Simulation summary

formula & theory & Hirshfeld group charge of each SiH₃ [e] & Hirshfeld charge of the NH group [e] \\
\hline
gaseous disilazane & ωB97X-D3(BJ) & 0.13 & -0.25 \\